DFT (r2SCAN) gives Ac2ScInO6 (space group P21/c, monoclinic) a computed band-gap energy of 4.6 eV.
DFT (r2SCAN) predicts that BaAg2ZnAl (space group Imm2) has a d_NN(Ag–Zn) of 2.62 Å, a d_NN(Zn–Al) of 2.69 Å, a d_NN(Ag–Al) of 2.72 Å and a d_NN(Ba–Ag) of 3.49 Å.
DFT (r2SCAN) gives the 119Sn Mössbauer spectrum of CaPd3Sn2 (space group P6/mmm) a tin isomer shift referenced to SnO2 or CaSnO3 of 1.67 mm/s, a ΔE_Q(Sn) of 1.39 mm/s, an electric field gradient V_zz at Sn of -16.7 ×10²¹ V/m² and a η_Q(Sn) of 0.00.
DFT (r2SCAN) predicts that Sc6In2CN (space group Fm-3m, cubic) has a G of 89.4 GPa, a Young's modulus E of 211 GPa, a Poisson's coefficient ν of 0.18, a D_calc of 4.79 g cm⁻³, a bulk modulus of 109 GPa and a universal elastic anisotropy index of 0.00.
r2SCAN+U+rVV10 gives PbCoBr4 (space group Cmcm, orthorhombic) a Pb 6s PDOS per atom integrated over occupied states of 2.0, an occupied Pb 6s band center relative to the valence band maximum of -6.73 eV, a Pb 6p PDOS per atom integrated over occupied states of 1.3, a Co 3d PDOS per atom integrated over occupied states of 7.3, an occupied Co 3d band center relative to the valence band maximum of -3.64 eV and a Br 4p PDOS per atom integrated over occupied states of 5.5.
DFT (r2SCAN) predicts that Nb4GeC2N (space group P-6m2, hexagonal) has a Nb 4d PDOS per atom integrated over occupied states of 3.7, a Nb 4d-band center vs. E_F (occupied states) of -3.72 eV, a Ge 4s PDOS per atom integrated over occupied states of 1.4, a Ge 4s-band center vs. E_F (occupied states) of -9.11 eV, a Ge 4p PDOS per atom integrated over occupied states of 2.7 and a Ge 4p-band center vs. E_F (occupied states) of -3.49 eV.
r2SCAN+rVV10 gives BaLa4Se6 (space group Cmcm, orthorhombic) a d_NN(La–Se) of 2.89 Å and a d_NN(Ba–Se) of 3.19 Å.
DFT (r2SCAN) predicts that ScHfFeCo (space group P4mm, tetragonal) has a mean imaginary part of the interband dielectric function from 800 to 2500 nm of 24.
hybrid DFT (HSE06) predicts that Rb2PdCl4 (space group P4/mmm, tetragonal) has a computed band-gap energy of 3.2 eV.
DFT (r2SCAN) gives LiInSiO4 (space group Pnma) a m_h* (∥ b) of 1.5 m_0, a m*_h,∥c of 9.8 m_0 and a hole effective mass along [100] of 34 m_0.
DFT (r2SCAN) gives ScNi2Al3 (space group P6/mmm, hexagonal) an abs. cross section per particle volume (small sphere in water, 400–700 nm) of 19 μm²/μm³ and an abs. cross section per particle volume (small sphere in water, 700–1350 nm) of 7.3 μm²/μm³.
DFT (r2SCAN) predicts that Sc5AsP4 (space group I4/m, tetragonal) has a bulk modulus B_0 of 100 GPa.